First-principles data

crystal, space group, method, result
thulium triiodide, No. 12, r2SCAN+rVV10, shortest Tm–I bond length 2.98 Å
GdRu4B4, No. 142, r2SCAN meta-GGA, nearest-neighbour B–B distance 1.80 Å; shortest Ru–B bond length 2.13 Å; shortest Gd–Ru bond length 2.92 Å
Ti3Ta, Cmcm, r2SCAN meta-GGA, nearest-neighbour Ti–Ti distance 2.75 Å; nearest-neighbour Ta–Ta distance 2.80 Å
Mn2Au3Zn, No. 65, r2SCAN meta-GGA, shortest Au–Zn bond length 2.71 Å; shortest Mn–Au bond length 2.75 Å